Computed values

## CdTe (F-43m) with Na on 3.12% of the Cd sites (4.5×10²⁰ cm⁻³), periodic array of neutral dopants, at the undoped r2SCAN+rVV10 lattice, no spin-orbit coupling
HSE06 on r²SCAN geometries results
remark: not checked against measurements
change in VBM energy due to doping, with the host atom cores as reference: 0.056 eV
spectral weight P_Km(k) of the valence band edge state: 98 %
Na character at the top of the valence band: 0.1 %
doping-induced conduction band edge shift (aligned at the host cores): 0.095 eV
unfolded spectral weight of the conduction band minimum: 96 %
percentage contribution of sodium to the conduction band minimum (CBM): 0.2 %

## rock-salt MgO with 4 Cd for Mg in 16 formula units, one quasi-random cell, stress-free, space group P1, pseudocubic axes a ≤ b ≤ c
PBEsol on r²SCAN+rVV10 geometries results
remark: this method missed its lab check
optical dielectric constant along the a axis: 3.84
b-axis optical permittivity: 3.85
c-axis electronic dielectric constant: 3.95

## Zn_Ni substitution at the CSL Σ9 (221)[1-10] symmetric tilt boundary in NiAl (CsCl structure), one solute atom per 0.74 nm²
DFT-PBEsol results
remark: not checked against measurements; the cut leaves faces that lie above the crystal's plain ones
Rice-Wang strengthening energy per solute atom (positive = strengthening, negative = embrittling), solute in its most stable site on either fracture surface: -0.89 eV

## an extra Pd atom in amorphous Ru46W28N26, relaxed from the largest voids, mean over sites
RPBE on r²SCAN geometries results
remark: the same calculation in r2SCAN missed its lab check; a learned potential made the glass; the glass settled further at some sites; single hops understate the barrier to diffusion
minimum single-hop barrier: 1.38 eV
E_sol at the TS of the minimum-barrier hop (vs. bulk Pd): 1.94 eV

## solid W(C12H21N2)2(NtBu)O (C12H21N2 has SMILES Cc1c(C(C)(C)C)n[n-]c1C(C)(C)C), molecular crystal, space group P-1, 4 formula units per primitive cell, hypothetical packing copied from the Mo analogue
rev-vdW-DF2 results
average W-O bond distance: 1.748 Å
average W-N bond distance: 2.079 Å
shortest C···H contact between neighbouring molecules: 2.70 Å
shortest O···H contact between neighbouring molecules: 2.43 Å
closest intermolecular C···C contact: 3.30 Å

## bare W(110), ordered monolayer of the carboxylic acid C12H22O2 (R-COOH → RCOO* + ½ H2, R = undec-10-enyl), 4.04 molecules per nm², 2 per cell
rev-vdW-DF2 results
remark: this kind of calculation missed its lab check; such changes were mostly too negative; a carboxylate has bent over, and binds through its carbon too
change in work function after coating (Δφ): -1.32 eV

## 4L GaSe (AbbA/CaaC/AbbA/BccB), sites lettered from the bottom, anions in capitals
r²SCAN+rVV10 results
remark: not checked against measurements
per-interface interlayer cohesive energy: 15.01 meV/Å^2
electrostatic potential offset between vacuum plateaus (top minus bottom): -17.5 mV
2D electric polarization along the upward surface normal: -0.155 pC/m

## amorphous InGaZnO4, O atom (neighbours Ga at 1.92 Å (which has 4 O), In at 2.12 Å (5 O), Zn at 2.19 Å (4 O), In at 2.29 Å (4 O); 2.54 Å from the defect) at an O vacancy holding one H (charge -1; as H on metal; the missing O was bonded to 3 In and 1 Zn; nearest metals In at 1.7 Å, Zn at 1.7 Å, In at 2.1 Å, In at 2.5 Å and Ga at 3.6 Å)
HSE06 ΔSCF on r²SCAN geometries results
remark: not checked against measurements; a learned potential made the glass; it may ionize in a larger cell; metals trap two of the electrons, and in HSE06 such forms are almost never as stable as charge +1; without the cell's charged background, about 0.2 eV higher per unit of positive charge
O 1s chemical shift in binding energy, referenced to the average of all O sites in the defect-free film: 0.18 eV